Calculated properties

compound, system, functional, remark, total energy of the corresponding bulk phase relative to the bulk m-phase (P21/c) [meV per cation]
a free-standing (001) film of 4 cation layers cut from tetragonal (P42/nmc) HfO2, "indexed on a 3.6 × 3.6 × 5.2 Å cell, with 2 H2O taken up on each face per 25 Å² cell", LDA on r2SCAN+rVV10 geometries, not checked against measurements, 114.6
"slab model of the antipolar orthorhombic Pbca Hf0.5Zr0.5O2 (010) surface (free-standing, 2 cation layers)", "indexed on a 10.0 × 5.2 × 5.1 Å cell, Hf and Zr in alternate planes, bare", HSE06 on r2SCAN+rVV10 geometries, not checked against measurements, 55.4
vacuum-separated ZrO2 (110) slab containing 6 cation planes and constructed from the tetragonal structure (space group P42/nmc), "indexed on a 3.6 × 3.6 × 5.2 Å cell, with 1 × (O replaced by 2 F) on each face per 26 Å² cell", r2SCAN+rVV10, not checked against measurements, 60.9